Simulation summary

Crystal; Case; Method; Remark; Result
reaction Ir(C2H4)2(acac)(g) + 9/4 CH3OH(g) → Ir(s) + 2 CH2CO(g) + 9/4 CO(g) + 5 CH4(g); acac: acetylacetonate; RPBE//rev-vdW-DF2; this method missed its lab check, putting depositions too far uphill; "ΔE_elec of reaction -0.55 eV; reaction Gibbs energy at 200 °C with all gaseous species at partial pressures of 1 bar -5.39 eV; reaction Gibbs energy at 300 °C with all gaseous species at partial pressures of 1 bar -6.27 eV; reaction Gibbs energy at 400 °C with all gaseous species at partial pressures of 1 bar -7.13 eV"
AlCl4 adsorbate on the Al/Ru-terminated RuAl(110) facet; -; rev-vdW-DF2; some starts fell apart, so it may be short-lived; "d_min(Cl–Ru), adsorbate Cl to surface Ru 2.53 angstrom; d_min(Cl–Al), adsorbate Cl to surface Al 2.83 angstrom; max. Al-Cl bond length (adsorbate) 2.22 angstrom"
Si0.5Ge0.5(100) dimer row with OH on Si and H on Ge in every dimer, alternating side to side; band of the umbrella of CH3 bonded to Si (3 modes per cell) at the reacting site after the step O-H* + SiMe3(NMe2) → O-SiMe3* + HNMe2, cell covering 1.2 square nanometres; r2SCAN+rVV10; "one random arrangement of the alloy; the product may have lower forms"; "harmonic vibrational frequency of the band's lowest mode 1256 cm⁻¹; max. harmonic freq. in the band 1274 cm⁻¹; harmonic vibrational frequency for an electric field normal to the surface 1271 cm⁻¹; infrared absorption wavenumber (harmonic approx., in-plane field) 1258 cm⁻¹"
amorphous In-Ga oxide (In:Ga = 2:1); O atom (neighbours Ga at 1.85 Å (which has 4 O), In at 2.07 Å (6 O), In at 2.18 Å (6 O), In at 2.39 Å (6 O)), defect-free, quenched sample 7, 1 eV broadening, energy scale calibrated to ZnO's measured peak; r2SCAN with half a core hole; "such values missed their lab check; a learned potential made the glass"; "leading-edge position of the O K-edge XAS at σ_abs = 0.25 Mb 532.23 eV; E_centroid (O K-edge XAS, 528–548 eV) 539.06 eV; oxygen K-edge absorption peak energy (1st of 3 peaks) 534.2 eV; E_peak (O K-edge XAS, 2nd of 3 peaks) 538.8 eV; E_peak (O K-edge absorption, peak 3 of 3) 546.1 eV"